First-principles data

r²SCAN-L run on GaB3P4 (Amm2, #38) finished: atomic volume = 14 Å3/atom
r2SCAN meta-GGA run on Ru2Si (Pnma, #62), (0 1 0)-oriented surface, 4.0 Å film finished: average distance from each atom to its closest neighbor = 2.415 Å, film thickness t from the outermost nuclear positions = 2.360 Å, minimum nearest-neighbour distance = 2.346 Å
TASK run on SnSSe (Pmc21, #26) finished: photon energy at which the absorption coefficient reaches 10 μm⁻¹ = 2.798 eV, R at 589 nm = 24.19 %, refractive index n (λ = 589 nm) = 2.935, k (589 nm) = 0.040, refractive index n (λ = 193 nm) = 2.908, k (193 nm) = 2.065
HISS run on tungsten diphosphide (WP2) (Cmc21, #36), (1 0 0)-oriented surface, 4.7 Å film (remark: doubtful: it includes the strain energy of another functional's geometry) finished: specific surface energy = 2.9 J/m²
r2SCAN meta-GGA run on Al2PAs (P1), neutral H interstitial, 32-atom cell (remark: doubtful: the moment doesn't fit the electron count, so bands are partly filled on this k-mesh) finished: total magnetization of the cell = 0.785 μB, largest atomic spin magnetic moment = 0.179 μB
HSE06 hybrid DFT run on cesium nickel bromide (CsNiBr3) (P63/mmc, #194), (11-20)-oriented surface, 11.1 Å film finished: ionization potential = 6.6 eV
r2SCAN meta-GGA run on GeSnC3 (Imm2) finished: atomic volume = 12 Å3/atom
MS-B86bl run on HfZrSe2Te2 (P-3m1, #164), Bi dopant on a Se site (next to 3 Hf), 1 in 16 (remark: doubtful: it includes the strain energy of another functional's geometry) finished: substitution energy E_sub = 2.5 eV
HSE06 hybrid DFT run on La4Te3S (R-3m, #166), (11-20)-oriented surface, 8.7 Å film finished: theoretical bandgap = 0.0 eV
DFT (PBEsol) run on Sc3Sb2Te (C2/m), (100) surface, 14.5 Å film finished: density of electronic states g(E) within roughly 0.2 eV on either side of the Fermi level = 0.429 states/eV per atom
mBEEF run on Ga5AlPNAs4 (Cm, #8) (remark: doubtful: the gap is so narrow that the bands may be crossed or inverted) finished: theoretical bandgap = 0.1 eV
HSE06 hybrid DFT run on K2ZrTaO6 (Fm-3m, #225), Nb dopant on a Zr site, 1 in 4 finished: density of electronic states g(E) within roughly 0.4 eV on either side of the Fermi level = 0.344 states/eV per atom
MACE-MPA-0 (machine-learned potential) run on B4CO4 (I-4, #82) finished: G_VRH = 185.0 GPa, Young's modulus E in the Hill approximation = 435.3 GPa, elastic modulus C11 = 437.4 GPa, elastic modulus C12 = 171.7 GPa, elastic modulus C13 = 105.2 GPa, elastic modulus C33 = 392.9 GPa
r²SCAN+D3(BJ) run on Sc5Ag4In (P4/mmm, #123), neutral Sc-site vacancy (site 3 of 3), 40-atom cell, from the pure elements (remark: doubtful: it includes the strain energy of another functional's geometry) finished: E_f = 1.9 eV
PET-OMAD-S (machine-learned potential) run on WRuCu2Al6 (Amm2, #38) (remark: without LO-TO splitting) finished: maximum zone-center phonon frequency (no LO-TO splitting) = 382 cm-1
r2SCAN meta-GGA run on strontium trisulfide (SrS3) (Aea2, #41), (1 0 0)-oriented surface, 10.1 Å film finished: ionization potential = 4.7 eV
HSE06 hybrid DFT run on FeCo2AlC (P2/m, #10), Mn dopant on a Fe site, 1 in 6 finished: density of electronic states g(E) within roughly 0.4 eV on either side of the Fermi level = 0.114 states/eV per atom, spin polarisation of the electronic states near the Fermi level = 53.06 %, total magnetization of the cell = 31 μB, largest atomic spin magnetic moment = 3.377 μB
EAM (force field) run on FePd2Au (P4/mmm, #123) finished: atomic volume = 15 Å3/atom
r2SCAN meta-GGA run on HgZn3Se2Te2 (P3m1, #156), Mg dopant on a Zn site (next to 4 Se), 1 in 12 finished: unit-cell edge length a = 4.249 Å, unit cell dimension c = 14.05 Å, mean dopant-site bond length (CN = 4) = 2.611 Å, volume change per atom = 0.907 %
DFT (PBEsol) run on WCo5Al4 (P4/mmm, #123), (1 1 0)-oriented surface, 5.9 Å film finished: density of electronic states g(E) within roughly 0.2 eV on either side of the Fermi level = 0.874 states/eV per atom
PET-OMAD-S (machine-learned potential) run on Mg4Ga2N (I41/amd, #141) finished: G_VRH = 46.85 GPa, Young's modulus E in the Hill approximation = 112.9 GPa, elastic modulus C11 = 125.6 GPa, elastic modulus C12 = 33.55 GPa, elastic modulus C13 = 38.69 GPa, elastic modulus C33 = 102.7 GPa
r2SCAN meta-GGA run on In3Al3P5Sb (P3m1, #156) finished: density of electronic states g(E) within roughly 0.4 eV on either side of the Fermi level = 0.064 states/eV per atom
SG4 run on ThAsS (P4/nmm, #129), (1 0 1)-oriented surface, 7.2 Å film finished: work function Φ = 4.2 eV
SOGGA run on RbK4F5, (110) thin film, about 11 Å thick ({321} on the underlying cubic axes) finished: EA = 1.0 eV
DFT (PBEsol) run on Hf3CrCo8 (R3m), neutral Cr-on-Co antisite (site 4 of 4), 36-atom cell (remark: doubtful) finished: density of electronic states g(E) within roughly 0.4 eV on either side of the Fermi level = 1.398 states/eV per atom, spin polarisation of the electronic states near the Fermi level = -10.86 %, total magnetization of the cell = 18.97 μB, largest atomic spin magnetic moment = 2.664 μB
r²SCAN+D3(BJ) run on InGa2TeSSe (Cm, #8) finished: average electron effective mass = 0.26 m₀
optPBE-vdW run on La3GeS2 (P-3m1), Bi substituting for Ge, 1 in 4 finished: density of electronic states g(E) within roughly 0.4 eV on either side of the Fermi level = 0.523 states/eV per atom
HSE06 hybrid DFT run on BaThP2O8 (C2/c, #15) finished: theoretical largest energy gap near the Fermi level = 7.540 eV, theoretical E_LUMO − E_HOMO = 7.540 eV
HSE06 hybrid DFT run on Sr2AlO4 (I4/mmm, #139), (0 0 1)-oriented surface, 18.7 Å film finished: density of electronic states g(E) within roughly 0.2 eV on either side of the Fermi level = 0.766 states/eV per atom
HSE06 hybrid DFT run on TlCl (Fm-3m), (001) surface, 19.0 Å film finished: average distance from each atom to its closest neighbor = 3.040 Å, film thickness t from the outermost nuclear positions = 16.33 Å, minimum nearest-neighbour distance = 3.014 Å
r2SCAN meta-GGA run on zirconium monosulfide (ZrS) (P4/nmm, #129), (1 0 0)-oriented surface, 16.1 Å film finished: work function Φ = 3.3 eV
HSE06 hybrid DFT run on MnHgSe2 (R-3m, #166), (11-20)-oriented surface, 10.0 Å film finished: work function Φ = 5.3 eV